DFT-HSE06 gives BaGe2Te3 (space group P-3m1, no. 164) (lattice fixed to that of BaSn2Te3) a mean distance to the nearest neighbour of 3.242 Å and a mean distance from the Ge site to its 6 nearest neighbours of 3.181 Å.

DFT-r2SCAN predicts that SnHg2Cu4GeSe8 (space group Amm2, no. 38) (shear strain of +2.25% between the [010] and [100] directions) has a mean distance to the nearest neighbour of 2.457 Å and a longest distance from Se to its first shell of neighbours of 2.709 Å.

DFT-r2SCAN gives CuPt5P (space group P4/mmm, no. 123) (+1.5% biaxial strain parallel to (001), zero out-of-plane strain) a mean distance to the nearest neighbour of 2.544 Å, a shortest distance from Cu to its first shell of neighbours of 2.779 Å and a longest distance from Cu to its first shell of neighbours of 2.809 Å.

DFT-r2SCAN predicts that Ba2GeS3 (space group C2/c) (on the lattice of Sr2GeS3) has a mean distance to the nearest neighbour of 2.702 Å and a mean distance from the Ba site to its 6 nearest neighbours of 3.033 Å.

DFT-r2SCAN predicts that SnAg4 (space group C2/m, no. 12) (+3.6% biaxial strain parallel to (100), zero out-of-plane strain) has a mean distance to the nearest neighbour of 2.938 Å, a shortest distance from Ag to its first shell of neighbours of 2.930 Å and a longest distance from Ag to its first shell of neighbours of 3.092 Å.

r²SCAN+rVV10 gives Ge2BiSc3Te8 (space group Pm, no. 6) ([010] axis strained by +1.5%, remaining dimensions unchanged) a mean distance to the nearest neighbour of 2.881 Å, a shortest distance from Te to its first shell of neighbours of 2.796 Å and a longest distance from Te to its first shell of neighbours of 3.371 Å.

DFT-HSE06 gives ThZrTiO6 (space group Cm) (+1.6% uniaxial strain along [100], other dimensions held) a mean distance to the nearest neighbour of 2.000 Å, a shortest distance from Th to its first shell of neighbours of 2.316 Å and a longest distance from Th to its first shell of neighbours of 2.378 Å.

DFT-r2SCAN gives Ta8Ge (space group I4/mmm, no. 139) (lattice fixed to that of Ta8Sn) a mean distance to the nearest neighbour of 2.866 Å and a mean distance from the Ge site to its 14 nearest neighbours of 3.056 Å.

DFT-PBEsol predicts that Pd4Co3Fe8Mn (space group P4mm, no. 99) (lattice fixed to that of MnFe8Co3Ni4) (remark: doubtful) has a mean distance to the nearest neighbour of 2.399 Å and a mean distance from the Pd site to its 12 nearest neighbours of 2.538 Å.

DFT-PBEsol predicts that NpPd2Si2 (space group I4/mmm) (+3.6% biaxial strain in the (110) plane, other dimensions held) (remark: not the ground state) has a mean distance to the nearest neighbour of 2.581 Å, a shortest distance from Si to its first shell of neighbours of 2.404 Å and a longest distance from Si to its first shell of neighbours of 2.507 Å.

DFT-PBEsol predicts that AlRu9 (space group P-6m2, no. 187) (lattice fixed to that of Ru9Co) has a mean distance to the nearest neighbour of 2.603 Å and a mean distance from the Al site to its 12 nearest neighbours of 2.636 Å.

DFT-HSE06 gives CuCsC2 (space group P4/mmm, no. 123) (lattice fixed to that of RbCuC2) a mean distance to the nearest neighbour of 1.908 Å and a mean distance from the Cs site to its 8 nearest neighbours of 3.292 Å.

DFT-r2SCAN predicts that Cd3Hg4Se2Te5 (space group R3m, no. 160) (lattice fixed to that of Hg4Zn3Se2Te5) has a mean distance to the nearest neighbour of 2.690 Å and a mean distance from the Cd site to its 4 nearest neighbours of 2.707 Å.

DFT-r2SCAN gives Hg3Cd5Se6Te2 (space group R3m, no. 160) ([1-100] axis strained by +1.5%, remaining dimensions unchanged) a mean distance to the nearest neighbour of 2.700 Å, a shortest distance from Te to its first shell of neighbours of 2.798 Å and a longest distance from Te to its first shell of neighbours of 2.851 Å.

DFT-r2SCAN predicts that Sn7S2SeTe4 (space group R3m, no. 160) (lattice fixed to that of Ge7S2SeTe4) has a mean distance to the nearest neighbour of 2.908 Å.

r²SCAN+D3(BJ) predicts that Mo2TiSe6 (space group P3m1, no. 156) (shear strain of +3.6% between the [1-100] and [11-20] directions) has a mean distance to the nearest neighbour of 2.524 Å, a shortest distance from Se to its first shell of neighbours of 2.521 Å and a longest distance from Se to its first shell of neighbours of 2.554 Å.